Relaxed structures from a DFT study of a Si vacancy near the interface of SiO2 on relaxed Si0.25Ge0.75(001)

They can include metastable forms and reference structures, such as a clean host or a free molecule. Learned potentials proposed many of the starting structures, and made any amorphous part.

A periodic cell (Ge140H8O144Si131, charge -3, net moment 1 μB), relaxed in HSE06:
423
Lattice="11.2212 11.2212 0 -11.2212 11.2212 0 0.0683 0.5976 30.4881" pbc="T T T"
O -0.656 5.554 0.091
O -0.665 16.807 0.106
O -0.067 0.305 0.355
O -5.826 9.287 0.443
O -7.623 11.108 0.435
O -0.083 11.521 0.364
Ge 1.671 7.41 0.5
O 5.382 9.28 0.452
O 3.579 11.098 0.466
Ge -4.53 12.386 0.498
Ge 6.675 12.381 0.496
Ge 1.678 18.636 0.503
Si -6.415 16.035 0.73
Si 4.803 16.047 0.723
Si 0.989 1.474 0.802
Si -4.53 6.381 0.75
Si -1.133 10.36 0.849
Si 10.099 10.365 0.829
Si 0.975 12.689 0.801
Si -4.53 17.595 0.752
Si -1.588 4.487 0.889
Si -1.579 15.721 0.899
Si -5.331 8.372 1.721
Si 5.887 8.365 1.726
Si -8.442 11.584 1.812
Si 2.759 11.588 1.832
Ge 2.912 5.801 1.881
Ge -5.541 14.144 1.934
Ge 5.669 14.147 1.923
Ge 2.914 17.025 1.884
Ge 0.104 8.632 1.978
Ge -2.872 11.407 2.044
Ge 8.35 11.401 2.027
Ge 0.106 19.857 1.974
Ge -0.158 3.029 2.095
Ge -0.152 14.257 2.095
Ge -2.895 5.743 2.332
Ge -2.897 16.965 2.341
Ge 1.462 4.39 3.339
Ge -6.918 7.267 3.283
Ge 4.299 7.262 3.287
Ge -4.158 9.81 3.329
Ge 7.065 9.809 3.325
Ge -9.623 10.017 3.317
Ge 1.59 10.015 3.327
Ge -7.043 12.816 3.33
Ge 4.173 12.822 3.332
Ge 1.467 15.613 3.342
Ge -1.352 7.262 3.439
Ge -1.352 18.488 3.44
Ge -1.505 1.594 3.511
Ge -1.498 12.823 3.517
Ge -4.196 15.4 3.595
Ge 7.021 15.399 3.583
Ge 0.05 0.133 4.742
Ge -5.618 11.3 4.695
Ge 5.598 11.301 4.69
Si 2.837 2.995 4.767
Ge -5.639 5.744 4.785
Ge 5.58 5.745 4.792
Ge 0.044 5.775 4.789
Si -8.297 8.611 4.76
Si -2.735 8.603 4.842
Si 2.921 8.613 4.763
Si 8.482 8.602 4.843
Ge 0.049 11.356 4.752
Si 2.836 14.218 4.773
Ge 0.043 16.994 4.79
Si -2.777 2.93 4.992
Si -2.77 14.152 5.002
Ge 1.447 1.583 6.142
Ge 1.489 7.209 6.142
Ge 1.487 18.431 6.141
Si -1.352 4.367 6.204
Si 4.187 4.358 6.175
Ge -4.145 7.151 6.155
Si -6.974 9.962 6.16
Si -1.344 9.97 6.175
Si 4.247 9.963 6.162
Ge -4.211 12.696 6.205
Ge 7.007 12.695 6.199
Ge 1.453 12.8 6.152
Si -1.348 15.591 6.217
Si 4.191 15.579 6.172
Ge -4.15 18.375 6.162
Si -1.349 21.195 6.169
Ge 0.041 2.977 7.577
Ge -2.739 5.756 7.594
Ge 2.843 5.76 7.584
Ge -5.569 8.582 7.553
Ge 0.046 8.589 7.58
Ge 5.639 8.58 7.559
Ge -2.734 11.328 7.593
Ge 8.477 11.328 7.59
Ge -8.355 11.366 7.554
Ge 2.864 11.358 7.569
Ge -5.619 14.179 7.564
Ge 0.043 14.187 7.587
Ge 5.594 14.171 7.563
Ge -2.751 16.968 7.599
Ge 2.839 16.971 7.581
Ge 0.033 19.806 7.572
Ge -1.373 1.57 8.995
Ge 1.455 4.342 9.016
Ge -6.987 7.187 8.986
Ge -1.355 7.177 9.03
Ge 4.246 7.176 9.004
Ge -4.137 9.929 9.016
Ge 1.493 9.938 9.033
Ge 7.074 9.931 9.012
Ge -9.758 9.967 9.004
Ge -7.009 12.797 9.022
Ge -1.359 12.775 9.014
Ge 4.23 12.772 9.037
Ge -4.164 15.544 9.01
Ge 7.06 15.546 8.986
Ge 1.461 15.553 9.028
Ge -1.386 18.412 9.024
Ge 0.053 5.742 10.441
Si -2.748 8.57 10.424
Si 2.887 8.551 10.443
Ge 0.056 11.349 10.433
Ge 5.648 11.326 10.441
Ge -5.556 11.371 10.4
Si -8.351 14.223 10.422
Si -2.737 14.165 10.396
Si 2.858 14.174 10.434
Si 8.474 14.186 10.387
Ge 0.004 16.94 10.409
Ge -5.596 16.958 10.422
Ge 5.625 16.969 10.391
Si -2.796 19.78 10.429
Si 2.863 19.796 10.4
Ge 0.038 22.598 10.421
Si -6.974 9.964 11.745
Si -1.413 21.188 11.731
Si -1.387 4.325 11.764
Si 4.182 4.393 11.812
Ge 1.586 7.051 11.842
Ge -4.176 7.176 11.791
Si 4.339 9.837 11.826
Si -1.352 9.923 11.78
Ge -9.757 12.844 11.8
Ge -4.129 12.804 11.807
Ge 7.096 12.806 11.784
Si -1.391 15.532 11.785
Si 4.222 15.579 11.775
Ge -4.209 18.411 11.834
Ge 1.448 18.372 11.76
Ge 1.499 12.766 11.852
Ge 0.06 8.483 13.099
Ge -8.3 11.393 13.143
Ge -5.524 14.315 13.146
Ge -0.056 19.76 13.087
Ge 0.038 3.044 13.225
Ge -2.771 5.718 13.158
Ge -5.626 8.587 13.197
Ge -2.703 11.34 13.182
Ge 2.973 11.278 13.172
Ge 8.499 11.372 13.191
Ge 0.026 14.193 13.218
Ge 5.663 14.257 13.164
Ge -2.839 16.871 13.153
Ge 2.823 16.93 13.208
Ge 3.151 5.899 13.449
Ge 5.467 8.32 13.423
Ge 1.389 21.187 14.397
Ge 1.589 9.745 14.5
Ge 7.073 9.881 14.483
Ge -6.872 12.865 14.544
Ge -1.433 18.3 14.518
Ge 1.519 4.406 14.64
Ge -1.34 7.075 14.563
Ge -4.118 9.925 14.598
Ge 4.359 12.789 14.58
Ge 9.857 12.843 14.62
Ge 4.119 18.434 14.626
Ge -1.344 12.77 14.652
Ge 1.435 15.553 14.722
Ge 7.004 15.674 14.678
Ge -4.376 15.803 14.765
Ge 4.888 6.696 15.84
Si -2.681 8.514 15.933
Ge 0.185 11.245 15.884
Si -2.843 14.247 15.876
Si -2.744 19.764 15.897
Si 2.643 19.844 15.922
Ge 0.09 22.575 15.933
Ge 5.793 11.322 15.974
Ge -5.474 11.399 15.984
Si -8.356 14.126 15.983
Si 2.892 14.076 16.017
Si 8.441 14.25 15.995
Ge 0.079 5.811 16.14
Si 2.875 8.386 16.113
Ge -0.02 17.048 16.098
Ge 5.55 17.152 16.117
Ge -7.469 10.416 17.018
Si -0.868 9.498 17.108
Ge 3.804 10.365 17.066
Si -9.176 12.141 17.08
Si 2.077 12.059 17.1
Si -0.944 20.745 17.072
Ge 4.237 4.553 17.204
Si 0.792 19.068 17.225
Si 6.86 7.533 17.337
Si 0.884 7.83 17.316
Si -4.028 12.837 17.312
Si 7.198 12.776 17.311
Si -4.163 7.381 17.401
Ge -1.426 15.459 17.401
Si 4.236 15.531 17.351
Ge -1.302 4.233 17.492
H -0.324 3.173 18.022
H -0.433 14.466 18.027
O -2.882 12.195 18.344
O 8.382 12.174 18.318
O -3.693 17.556 18.253
O -3.519 6.259 18.379
O -4.732 8.545 18.436
Si -5.713 14.057 18.423
O 6.532 8.723 18.461
H -7.28 10.074 18.497
Si 5.532 13.917 18.496
O 3.235 16.286 18.466
O 3.109 5.088 18.585
O -1.327 10.028 18.608
H 4.046 10.172 18.562
O -1.364 21.203 18.612
O -9.386 12.139 18.741
O 1.854 12.05 18.764
O -6.949 13.056 18.861
O 0.978 18.932 18.883
O 0.99 7.671 18.974
O 4.335 12.903 18.987
Si -2.499 16.816 19.059
Si -2.361 5.518 19.223
Si -2.238 11.123 19.36
Si 9.012 11.127 19.369
O 0.809 16.448 19.614
O -1.377 17.881 19.609
Si 2.895 12.849 19.704
Si -8.321 12.899 19.691
Si 2.305 15.867 19.721
O 0.763 5.2 19.84
O -1.349 6.659 19.801
Si 2.28 4.637 19.858
Si -4.562 9.151 19.922
O 2.21 14.288 19.87
O 6.245 14.413 19.867
O -5.08 14.488 19.859
Si 0.214 17.929 19.892
Si 0.249 6.717 20.035
Si 6.671 9.253 19.966
O -3.498 10.351 20.035
O 2.187 3.056 20.072
O 7.747 10.445 20.126
O 10.007 11.865 20.446
O -3.154 16.157 20.407
O -3.095 4.86 20.529
O -5.999 9.694 20.474
O 5.231 9.777 20.532
O -1.29 11.849 20.488
Si -4.565 15.561 20.919
O -4.095 7.988 20.972
O 7.124 8.058 20.985
Si 6.686 15.489 20.956
O 5.526 16.616 21.03
O -7.95 12.167 21.081
O 2.91 16.402 21.114
O -5.692 16.706 21.061
O 2.91 5.193 21.245
O 3.159 12.263 21.177
O 3.945 7.579 21.252
O 3.967 18.746 21.25
O 0.513 18.348 21.429
O 0.571 7.241 21.532
Si 4.172 6.045 21.705
Si -6.791 9 21.707
Si 4.419 9.043 21.729
Si 4.174 17.203 21.667
Si -0.677 11.487 21.946
Si 10.613 11.507 21.906
O -10.218 11.519 22.125
O -8.073 9.841 22.193
O 3.128 9.876 22.206
O -1.176 9.981 22.217
O 0.933 11.472 22.174
O -1.082 21.212 22.172
Si -8.613 11.373 22.304
O -4.373 14.773 22.317
Si 2.54 11.381 22.36
O 6.818 14.705 22.352
Si -4.297 7.969 22.574
Si 6.929 8.047 22.588
O -5.68 8.78 22.896
O 5.52 8.804 22.924
O 9.962 12.489 23.012
Si 0.431 18.11 23.014
O -4.354 6.456 23.13
Si 0.465 6.953 23.104
O -1.293 12.49 23.05
O -4.277 17.759 23.147
O 4.223 5.939 23.324
O -3.076 8.628 23.346
O 8.128 8.791 23.324
O 4.162 17.051 23.281
O -0.249 5.536 23.398
O -0.25 16.693 23.378
Si -1.587 9.157 23.523
Si -1.556 20.401 23.466
O -8.093 11.909 23.747
O 1.869 18.207 23.74
O -0.535 19.196 23.694
O 1.895 7.016 23.835
O -0.475 8.049 23.812
O 3.062 11.9 23.807
Si -4.656 14.32 23.83
Si 6.567 14.255 23.867
O 5.209 13.409 24.035
O -6.019 13.483 24.004
O 7.738 13.234 24.299
Si 9.348 13.189 24.323
O -3.508 13.283 24.286
O -1.359 3.472 24.365
Si -1.905 13.194 24.36
O -1.348 14.681 24.442
Si 3.15 17.537 24.446
Si 3.19 6.34 24.497
Si -4.091 5.907 24.63
Si -4.063 17.176 24.639
Si -1.116 5.017 24.651
O -4.682 15.678 24.734
Si -1.102 16.234 24.668
O -2.497 5.831 24.848
O -1.679 10.078 24.814
Si -7.118 12.63 24.82
O 6.54 15.62 24.762
O -1.539 21.29 24.779
Si 4.073 12.611 24.852
O -2.473 17.06 24.871
O 2.811 5.017 25.33
O 2.76 16.256 25.337
O 3.873 18.623 25.401
O 3.883 7.407 25.488
O -4.759 6.974 25.663
O 6.489 7.009 25.686
O -1.492 12.437 25.732
O 9.803 12.448 25.691
O -8 13.676 25.668
O 3.214 13.698 25.666
O -6.447 11.606 25.905
O 4.73 11.59 25.943
O -0.276 5.177 26.012
Si -1.074 10.907 26.016
Si 10.229 10.922 25.987
O -0.248 16.431 26.017
O 0.543 10.769 26.097
O 0.621 22.021 26.091
Si 3.233 3.888 26.39
Si -6.081 7.604 26.389
Si 5.169 7.607 26.443
Si 3.21 15.127 26.389
O -6.022 9.174 26.801
O 5.2 9.173 26.87
O -6.562 15.432 27.072
O 4.639 15.461 27.058
Si -6.702 10.608 27.174
Si 4.474 10.592 27.207
O 9.598 10.315 27.348
O 2.863 10.439 27.329
O -8.308 10.474 27.333
O -1.686 10.299 27.384
Si 1.381 11.03 27.463
Si -9.792 11.051 27.474
O 2.193 3.849 27.6
Si -0.498 5.099 27.599
O 2.184 15.062 27.608
Si -0.487 16.322 27.6
O 1.297 12.608 27.749
O 5.022 6.726 27.792
O -9.904 12.62 27.782
O 4.973 17.972 27.755
O -1.998 5.597 27.959
O -1.987 16.821 27.962
O -0.272 3.578 28.147
O -0.281 14.79 28.129
Si -5.974 16.398 28.22
Si 5.223 16.431 28.203
O 0.581 6.11 28.27
O -4.412 15.993 28.336
O 6.786 16.028 28.318
O 0.594 17.312 28.296
Si 1.182 2.881 28.377
Si 1.167 14.084 28.363
O -6.17 11.155 28.624
O 0.659 21.463 28.644
Si -0.938 9.755 28.709
O 0.614 10.247 28.653
O 4.989 11.161 28.651
Si -0.897 20.984 28.683
O -0.849 19.387 28.846
O -0.877 8.159 28.87
Si -3.162 5.453 29.068
Si -3.146 16.663 29.075
Si 0.179 7.085 29.506
Si 0.188 18.311 29.511
O 4.519 16.237 29.641
O -3.692 6.847 29.744
H -3.773 13.534 29.74
H 7.417 13.525 29.727
O -6.688 16.202 29.653
O -3.687 18.055 29.749
O 1.569 2.83 29.934
O 9.522 10.388 29.927
O 1.553 14.021 29.92
O -1.729 10.378 29.959
O -2.571 4.486 30.245
Si -6.105 11.326 30.269
Si 5.091 11.322 30.291
O -2.546 15.703 30.251
H 2.735 9.023 30.426
H 2.747 20.247 30.436
